Calculated properties

| Compound | Symmetry | Case | Functional | Remark | Calculated band gap [eV] | experimental value |
|---|---|---|---|---|---|---|
| TiW4Nb2Ta | R-3m, #166 | - | HSE12s | - | 0.00 | - |
| pyrite-type SiO2 | Pa-3 | - | HSE06 hybrid DFT | - | 6.46 | SiO2 (amorphous, fused silica): band gap 8.9 eV |
| Sc2O3 | Pbcn | on the lattice of In2O3 | PBE0 | - | 5.98 | unstrained Sc2O3 (Ia-3): band gap 6.0 eV (approximate) |
| CrZn12 | Im-3 | - | BLYP | not the ground state | 0.00 | - |
| full-Heusler Co2MnSi | - | - | M06-SX | - | 0.00 | band gap 0 eV (full-Heusler, metallic, no gap) |
| BiSn2SbSe2S3 | Cm, #8 | - | WC | - | 0.00 | - |
| CsCl-type IrTi | - | - | HSE06 hybrid DFT | - | 0.00 | IrTi (phase not stated): band gap 0 eV (a metal, no gap) |
| Al2Li3La | P6/mmm, #191 | uniaxial strain ∥ [11-20]: +1%, transverse dimensions constant | HSE06 hybrid DFT | - | 0.00 | - |